Calculated properties

Ga$_{2}$Pt$_{6}$Ni (space group C2/m, no. 12) by r2SCAN -> density of states at the Fermi energy 0.59 per eV per atom
Ca3Ni2In7 (space group Cmmm) by r2SCAN -> bare plasma frequency ω$_{pl}$ 3.89 eV, RMS Fermi velocity 5.64 ×10⁵ m/s, product of resistivity and mean free path 19.8 ×10⁻¹⁶ Ω m², ħω_p,min 3.06 eV, largest principal plasma frequency 4.25 eV, product of resistivity and electron mean free path along the most favourable axis 16.5 ×10⁻¹⁶ Ω m²
K$_{2}$Rb$_{2}$OI$_{2}$ (space group I4/mmm, no. 139) by r2SCAN+rVV10 -> electron band mass 0.36 mₑ
WSb$_{2}$S (space group C2/m, no. 12) by r2SCAN -> PDOS(E$_{F}$) of tungsten 5d orbitals per eV per atom of W 0.25, PDOS(E$_{F}$) of antimony 5s orbitals per eV per atom of Sb 0.012, PDOS(E$_{F}$) of antimony 5p orbitals per eV per atom of Sb 0.13, PDOS(E$_{F}$) of sulfur 3p orbitals per eV per atom of S 0.036
YMnSi2 (space group P21/m) by r2SCAN -> second-order elastic constant C$_{44}$ 84.7 GPa, second-order elastic constant C$_{55}$ 50.2 GPa, second-order elastic constant C$_{66}$ 73.3 GPa, second-order elastic constant C$_{15}$ -9.8 GPa, second-order elastic constant C$_{25}$ 7.9 GPa, second-order elastic constant C$_{35}$ -9.8 GPa
LiNiScF6 (space group P42nm) by r2SCAN+U -> zz component of the Li electric-field-gradient tensor in its principal axis system -0.047 ×10²¹ V/m², Li-site field-gradient asymmetry parameter 0.46, absolute value of eQV_zz/h at the lithium nucleus 0.046 MHz, highest Li NQR frequency 0.024 MHz, zz component of the Ni electric-field-gradient tensor in its principal axis system -0.77 ×10²¹ V/m², Ni-site field-gradient asymmetry parameter 0.31
La2MnRh4Ge3 (space group P-4m2) by r2SCAN -> d(log moment)/d(log volume) 0.51, inverse volume compressibility 133 GPa
TaAlO$_{4}$ (space group I4$_{1}$/a, no. 88) by r2SCAN shifted to the HSE06 gap -> long-wavelength limit of the optical refractive index n$_{∞}$ 2.09, clamped-ion dielectric permittivity ε(∞) 4.36, RI at 589 nm 2.13, birefringence Δn at long wavelengths 0.038, optical anisotropy Δn (589 nm) 0.043, Abbe value 39
CaHBr$_{2}$ (space group C2/m, no. 12) by HSE06 -> calculated bandgap 6.13 eV
IrLaSi$_{3}$ (space group I4mm, no. 107) by r2SCAN -> CIELAB lightness L* 77, CIELAB red-green coordinate a* 3, b* (CIELAB color) 2, C* (CIELAB color) 3
Nb$_{3}$YBa$_{4}$O$_{12}$ (space group Im$\bar{3}$m, no. 229) by r2SCAN -> interband imaginary permittivity ε″ at 0.5 eV 0.34, interband imaginary permittivity ε″ at 0.75 eV 5.5, interband imaginary permittivity ε″ at 1 eV 6.6, interband imaginary permittivity ε″ at 1.25 eV 2.6, interband imaginary permittivity ε″ at 1.5 eV 1.2, interband imaginary permittivity ε″ at 2 eV 0.12
Ga$_{4}$CuNiMg$_{2}$ (space group Amm2, no. 38) by r2SCAN -> reflection dip wavelength λ$_{dip}$ 600 nm, reflectance at the dip 57 %